Simulation summary

Q: What does ωB97X-D3(BJ) give for the protolytic cleavage of a ligand from MoF5 by (CH3)3CNH2 yielding Mo((CH3)3CNH)F4 and HF in the gas phase?
A: The Mo-N distance (new bond in the first product) is 1.85 Å, the Mo-N Mayer bond order (new bond in the first product) is 1.36, the Hirshfeld charge on the Mo in the first product is 0.96 e, the H-F distance (new bond in the second product) is 0.93 Å and the H-F Mayer bond order (new bond in the second product) is 0.97.